DFT results

At the r²SCAN+rVV10 with HSE06 band edges level, F-43m ZnSe(100) on P4/nmm ThOTe(001), fit 2 shows a hole barrier from ZnSe into ThOTe of -0.160 eV and an electron barrier from ThOTe into ZnSe of 1.64 eV.